First-principles data

| Compound | Symmetry | System | Method | Remark | Result |
|---|---|---|---|---|---|
| rhombohedral ordered Mg₀.₅Cd₀.₅S₀.₇₅Te₀.₂₅ (112̄0) | R3m | 6.3 Å thick film | HSE06 | - | mean distance to the nearest neighbour 2.474 Å; distance between the film's outermost nuclei 4.998 Å; shortest distance between two atoms 2.367 Å |
| cubic Mg₄Bi₃ | I4̄3d | Ag substitutional on Mg (AgMg), Ag doping level: 12.5% | HSE06 | - | density of states within about 0.4 eV of the Fermi level 0.435 states/eV per atom |
| orthorhombic Cu₂Zn₃ | Fdd2 | - | r2SCAN | - | density of states within about 0.4 eV of the Fermi level 0.196 states/eV per atom |
| triclinic CaPd₂Au₁₀ | P1̄ | neutral Au-site vacancy (VAu) (10-fold site), 26-atom cell, μi = μi(pure element) | HSE06 | doubtful: it includes the strain energy of another functional's geometry | formation energy 0.83 eV |
| tetragonal ordered Mg₀.₅Zn₀.₅Hf₀.₅Zr₀.₅ | P4mm | - | PBEsol | - | bulk modulus 82 GPa |
| V2Mn3CoSi2 | R3m | (11-20) surface, 3.9 Å film | PBEsol+DMFT | - | largest lasting moment of a d shell in the paramagnet 1.723 μB; largest instantaneous moment of a d shell 2.572 μB; mass enhancement of the quasiparticles 2.527 |
| tetragonal Ag₃Te₂ | P4̄2₁m | - | PET-OMAD-S (machine-learned potential) | - | elastic constant C44 12.07 GPa; Poisson's ratio (Hill average) 0.382; longitudinal speed of sound in a polycrystal 3.053 km/s; transverse speed of sound in a polycrystal 1.332 km/s; elastic Debye temperature 152.7 K |
| rhombohedral SrLa₂P (112̄0) | R3m | 6.1 Å thick film | r2SCAN | - | work function 2.56 eV |